Simulation summary

GGA-PBEsol predicts that cubic MgSeO in P2₁3 has a birefringence (extraordinary less ordinary index) of 0.000.

r²SCAN gives SrZnCdF6 in P312 (remark: doubtful: two programs disagree under PBEsol) a birefringence (extraordinary less ordinary index) of -0.038.